DFT results

Si in Fd-3m, V_Si at the 90° Shockley partial dislocation line, Burgers vector 1/6⟨112⟩, line along ⟨110⟩, glide plane (111), core structure: glide set, with the double-period reconstruction, one defect per 15.4 Å of line by HSE06 on r2SCAN geometries (remark: the same calculation in r2SCAN missed its lab check) -> defect–dislocation interaction energy at defect charge q = 0, with attraction counted as positive 2.14 eV
bare hexagonal La2O3(0001), reaction MoO2Cl2 → MoO2Cl* + Cl* (dissociative adsorption), 1.20 nm² cell by RPBE//r2SCAN+rVV10 (remark: r2SCAN+rVV10 missed its lab check on barriers; a higher saddle may lie on the way; a lower path may exist; the saddle covers only a later part of the step) -> Ea from the adsorbed state 0.14 eV, saddle-point energy relative to the separated reactants -0.87 eV, ΔE‡_rev 0.57 eV, overall kinetic barrier (largest cumulative energy climb between any state and a later one) 0.22 eV
hydroxylated (-111) surface of monoclinic HfO2, bearing 2.3 terminal and 2.3 bridging OH groups per square nanometre, reaction O-H* + GaEt3 → O-GaEt2* + C2H6 (first ligand exchange), surface cell area 1.31 nm² by r2SCAN+rVV10 (remark: this method missed its lab check on barriers; a higher saddle may lie on the way; other bonds change too) -> Ea from the adsorbed state 0.78 eV, saddle-point energy relative to the separated reactants -0.84 eV, reverse activation energy from the adsorbed products 0.90 eV
surface reaction CH3CH2I_ads → CH3CHI_ads + H_ads on single-crystal Ru(0001) by optB88-vdW//rev-vdW-DF2 (remark: the same calculation in rev-vdW-DF2 missed its lab check; only an estimate, as no saddle converged; further bonds break past the saddle; the top lies below the separated reactants or products) -> ETS − EIS, with the adsorbed reactant as initial state 0.23 eV, ETS − E(gas-phase reactant) -1.16 eV
gas-phase reaction Al(C2H5)3 → AlH(C2H5)2 + C2H4 by ωB97M(2)//PBE0-D3(BJ) (remark: the same calculation in ωB97M-V missed its lab check) -> reaction enthalpy ΔrH at T = 298 K 120.1 kJ mol⁻¹
cleavage of the Ga–Sb bond by H3PO4 in water for the GaCl2(H2O)-SbH2 cluster model of GaSb, extra explicit H2O: 3, etchant: 1 mol/L, pathway: direct, no adduct by r2SCAN-D4/SMD//B3LYP-D4 (remark: this method missed its lab check; includes the metal's uptake of water; the metal may hold too few waters) -> Gibbs free energy of the reactant complex relative to the separated reactants at 25 °C 1.8 kJ mol⁻¹, ΔG(TS) vs. isolated reactants at 25 °C (Ga–O formation, Ga–Sb scission, 2 H transfers) 92.6 kJ mol⁻¹, product-complex free energy at 25 °C, referenced to the free reactants -0.6 kJ mol⁻¹
cubic SrTiO3 in Pm-3m, interstitial Al by r2SCAN meta-GGA -> dNN(Al–O) at q = +3 1.77 Å
amorphous InGaO_x (In/Ga = 3/1), O atom (bonded to 3 In and 1 Ga; 3.95 Å from the defect) at interstitial H (charge +1; as a hydroxyl; nearest metals In at 2.5 Å, In at 2.7 Å, In at 2.7 Å, Ga at 2.8 Å and Ga at 2.9 Å) by r2SCAN meta-GGA (remark: such values missed their lab check; a learned potential made the glass; includes a lasting rearrangement of the glass) -> ¹⁷O NMR quadrupolar coupling parameter C_Q -2.97 MHz, electric field gradient asymmetry parameter 0.08
amorphous Al2SiO5, reaction Si-O + NH3 → Si-NH2 + H-O of one molecule with one Si-O bond, at one 1.61 Å bond picked as typical, with the attacked Si bonded to 4 O, and the leaving O to 1 Si and 1 Al at an angle of 150° to the bond, at the transition state by r2SCAN+rVV10 (remark: a learned potential made the glass; other bonds change too; the highest of 2 saddles; the attacked bond doesn't fully break; a higher saddle may lie on the way) -> partial charge of the attacked silicon from Bader analysis 3.24 e, Bader charge of the leaving oxygen -1.52 e, Bader charge of the molecule-derived N -1.59 e, net Bader charge on the transferring H 0.62 e
β-phase Si3N4 (0001) facet with areal densities [Si-H] = 6.0 nm⁻² and [NH] = 6.0 nm⁻², reaction Si-H* + HfCl4 → Si-Cl* + HfHCl3, surface cell area 1.50 nm², p = 10 Pa by transition-state theory on rev-vdW-DF2//r2SCAN+rVV10 (remark: not checked against measurements) -> Ea for desorption of the gaseous product (Arrhenius, 250 °C) 0.49 eV, lg(k_des/s⁻¹) for gaseous product desorption, T = 250 °C 12.7
Co/Si-terminated CoSi(100) with adsorbed CH2CNHCH by optB88-vdW//rev-vdW-DF2 (remark: the same calculation in rev-vdW-DF2 missed its lab check) -> formation energy relative to CH4(g), NH3(g) and H2(g) 3.37 eV
(21-30) 180° domain wall in wurtzite Ga0.935Sc0.065N, IDB*-type boundary kinked every 2½ cells, advancing by displacement of its kinks, a single 216-site random arrangement by PBEsol on r2SCAN+rVV10 geometries (remark: not checked against measurements) -> EDW 313 mJ/m²
O-site F dopant in a-InGaZnO4 (3 K/ps quench), O site, defect-free cell: d(O–Ga) = 1.88 Å, d(O–Zn) = 2.02, 2.10 Å, d(O–In) = 2.29 Å by r2SCAN meta-GGA (remark: a learned potential made the glass; not checked against measurements; one site in one model) -> energy of reaction of ½F2 with the oxygen vacancy of charge 0 to give a filled site of charge +1 (Fermi level at the bottom of the conduction band, negative if energetically favourable) -5.05 eV, energy of reaction of ½F2 with the oxygen vacancy of charge +2 to give a filled site of charge +1 (Fermi level at the bottom of the conduction band, negative if energetically favourable) -4.35 eV
CoSi2, [11-2]-oriented open step edge on the (111) face, fluorite structure, unreconstructed, full Si-Co-Si trilayer termination, stoichiometric single-layer step on vicinal (132), terrace width 7.5 Å, second most stable edge in PBEsol at midpoint chemical potentials, lowest-coordinated edge atom 5-fold Si by RPBE on rescaled PBEsol geometries (remark: the same calculation in r2SCAN+rVV10 missed its lab check) -> energy to form one repeat length of step edge 1510 meV, step formation energy β per unit length 228.9 meV/Å
α-cristobalite SiO2(101) slab terminated by 4.9 single Si–OH groups per nm² of surface, etch step (*O)3SiF + HBr(g) → (*O)2SiBrF + *OH (HBr breaking the Si-O back bond), 1.63 nm² supercell by r2SCAN+rVV10 -> newly formed Si–Br bond distance in the product state 2.26 Å, newly formed O–H bond distance in the product state 0.97 Å
triply charged cation [Ga(H2O)6]³⁺ in water, octahedrally coordinated, singlet spin state by B3LYP-D4/C-PCM with 12 explicit outer waters -> d_avg(Ga–OH₂) 2.000 Å, average number of solute–outer water hydrogen bonds with the solute as donor 12, average number of hydrogen bonds accepted from outer-sphere water molecules 1.3
Hf0.5Zr0.5O2 with the monoclinic P21/c structure, Ca acceptors on 3.12% of the cation sublattice, O-site vacancies (1.56%) providing charge compensation, epitaxially strained to the (001) plane of the polar phase at +3% biaxial strain, in its own lowest-energy orientation, single Zr16Hf15CaO63 SQS by DFT-LDA (remark: not checked against measurements) -> orientationally averaged static dielectric constant, clamped cell 18.5, out-of-plane static dielectric constant at constant strain, long and twofold axes lying in the film plane 20.4, one third of the trace of the optical dielectric tensor 5.05, smallest principal component of the clamped static dielectric tensor 15.8, middle principal static relative permittivity at fixed strain 19.4, largest principal static dielectric constant at fixed strain 20.5
gaseous SeH(tBu), name: (tert-butyl)hydridoselenium by CCSD(T)//ωB97X-D3(BJ) (remark: not checked against measurements; the ion is at best metastable) -> EA_ad (anion is a loosely bound fragment complex) -0.18 eV, VDE of the anion (dissociated into weakly bound fragments) 2.35 eV
GeCl2⁺ + Cl + 2e⁻ channel in electron ionization of gaseous GeCl3 by B2GP-PLYP-D3(BJ)//ωB97X-D3(BJ) (remark: not checked against measurements) -> thermodynamic threshold (T = 0 K) 11.99 eV
wurtzite Al0.75Sc0.25N with Y on 8.33% of the cation sites, (0001) film at -2% biaxial strain, one quasi-random Al32Sc12Y4N48 cell by r2SCAN+rVV10 (remark: this method missed its lab check) -> piezoelectric coupling coefficient kt^2 11.0 %
gas-phase reaction Li(NEtMe) → LiH + MeN=CHMe by PBE0-D3(BJ) -> absolute wavenumber of the transition state's imaginary normal mode 237 1/cm, transition-state C-H bond length (bond being broken) 2.326 Å, transition-state Li-N bond length (bond being broken) 1.936 Å, internuclear distance of the partially formed Li-H bond in the activated complex 1.640 Å
Ga2O3 with an amorphous structure, Ga atom (bonded to 5 O; 2.43 Å from the defect) at interstitial H (charge +1; as a hydroxyl; nearest metals Ga at 2.3 Å, Ga at 2.4 Å, Ga at 2.5 Å, Ga at 2.7 Å and Ga at 3.1 Å) by LAK on r2SCAN geometries (remark: such values missed their lab check; a learned potential made the glass) -> ⁷¹Ga NMR quadrupolar coupling parameter C_Q 21.5 MHz
macedonite (PbTiO3), Na_Ti defect, Δμi = 0 for all elements, relative to the elemental phases by HSE06 hybrid DFT (remark: a hybrid suits this metal reservoir poorly; not checked against measurements) -> formation energy with the Fermi level at midgap 5.80 eV, favored charge state for the Fermi level at the gap center -3 e, formation energy E_f of the defect with charge -1 for a Fermi level at the top of the valence band 9.79 eV, formation energy E_f of the defect with charge -3 for a Fermi level at the top of the valence band 10.52 eV
gas-phase dissociative ionization e⁻ + TiCl4(NMe3) → TiCl4⁺ + NMe3 + 2 e⁻ by r2SCAN-D4//ωB97X-D3(BJ) (remark: not checked against measurements) -> thermodynamic threshold (T = 0 K) 11.77 eV